compound, system, method, upward displacement of the H atom at 1.93 fs [Å], upward displacement of the H atom at 4.42 fs [Å], upward displacement of the H atom at 8.16 fs [Å], upward displacement of the H atom at 13.55 fs [Å]
α-cristobalite SiO2(101) with 4.9 Si-H per nm², "recoil ejection of H from the surface, kick along the outward normal to the H atom, which has 1 H-Si bond to the surface and is outermost, 1.63 nm² cell at 0 K, one trajectory after a recoil of 4.518 eV", r2SCAN molecular dynamics, 0.53, 1.05, 1.56, 2.06